Computed values

SrMgSn₂Se₄ [Cmmm, No. 65], biaxial ε∥ = +3%, (100) plane by LAK (remark: doubtful: so small a gap may close between the k-points) -> median of the optical transition energies 2.477 eV
Ba₂ZrTiO₆ [P4/mmm, No. 123] by r2SCAN -> median of the optical transition energies 7.767 eV
YAlCO [P6₃mc, No. 186] by HSE06+BSE -> median of the optical transition energies 5.670 eV
InGa₄AlN₆ [P3, No. 143], -1.5% strain applied along the [0001] axis by r2SCAN -> median of the optical transition energies 8.016 eV, energy difference ΔE with respect to the unstrained lattice 2.904 meV/atom, uniaxial stress (+ tensile, − compressive) -4.735 GPa
PbS [Cmcm], at 6 GPa by mBJ -> median of the optical transition energies 3.834 eV
ordered Mo₀.₇₅W₀.₂₅O₃ [Cm, No. 8] by r²SCAN+rVV10 -> median of the optical transition energies 5.984 eV
beta-molybdenum disilicide, -1.5% strain applied along the [112̄0] axis by TPSS -> median of the optical transition energies 3.112 eV, energy difference ΔE with respect to the unstrained lattice 3.965 meV/atom, uniaxial stress (+ tensile, − compressive) -6.387 GPa
SrPbZn₂O₂S₂ [P3m1, No. 156] by HSE06+BSE -> median of the optical transition energies 5.662 eV
SrCaP4O8 [Cm] by SCAN+rVV10 -> median of the optical transition energies 8.302 eV
cotunnite hafnium oxide [Pnma, No. 62], uniaxial ε_[010] = +2%, ε⊥ = 0 by r2SCAN -> median of the optical transition energies 9.361 eV, energy difference ΔE with respect to the unstrained lattice 4.079 meV/atom, uniaxial stress (+ tensile, − compressive) 6.898 GPa
Y2TaNbO8 [P2], on the lattice of In2TaNbO8 by PBEsol -> median of the optical transition energies 8.122 eV
ordered Cd₀.₇₅Hg₀.₂₅S [R3m, No. 160], biaxial ε∥ = +1%, (112̄0) plane by r2SCAN -> median of the optical transition energies 5.496 eV, energy difference ΔE with respect to the unstrained lattice 1.210 meV/atom, mean in-plane stress σ∥ (positive = tensile) 0.866 GPa
Mg₂ZnCdO₄ [P1, No. 1], Cm ordering by r2SCAN -> median of the optical transition energies 9.217 eV, energy relative to the C2/m ordering 3.841 meV/atom
PdGeS [Pca2₁, No. 29] by HSE06+BSE -> median of the optical transition energies 2.463 eV
PbTe (lead telluride) [P6₃/mmc, No. 194], uniaxial ε_[0001] = +2%, ε⊥ = 0 by TASK -> median of the optical transition energies 3.344 eV
gamma-GeTe [Pnma], at 1 GPa by LDA (remark: doubtful: the cell's symmetry or starting geometry may have kept it from a lower structure) -> median of the optical transition energies 1.154 eV
As₄PbS₈ [F4̄3m, No. 216], pressurized to 4.5 GPa by LAK -> median of the optical transition energies 3.744 eV
2H delafossite silver aluminate, biaxial ε∥ = +2.4%, (112̄0) plane by MS0 -> median of the optical transition energies 4.719 eV, energy difference ΔE with respect to the unstrained lattice 15.15 meV/atom, mean in-plane stress σ∥ (positive = tensile) 9.108 GPa
TeO₂H₂ [P4/mmm, No. 123], keeping the TeO₂F₂ lattice by HSE06+BSE -> median of the optical transition energies 7.975 eV
Pb₂ZnGe₂O₇ [P4̄2₁m, No. 113] by PBEsol -> median of the optical transition energies 6.806 eV
scheelite-type hafnium germanate, biaxial ε∥ = -1.2%, (110) plane by PBEsol -> median of the optical transition energies 9.343 eV, energy difference ΔE with respect to the unstrained lattice 3.537 meV/atom, mean in-plane stress σ∥ (positive = tensile) -4.315 GPa
TiSeS₄ [P2/m, No. 10], (100) in-plane biaxial strain of -3.6%, no out-of-plane cell relaxation by TASK -> median of the optical transition energies 3.052 eV
MgTa₂O₆ (magnesium tantalate) [C2/m, No. 12], keeping the MgV₂O₆ lattice by PBEsol -> median of the optical transition energies 8.432 eV
CTe₁₄ [R3̄m, No. 166] by rVV10 -> median of the optical transition energies 1.764 eV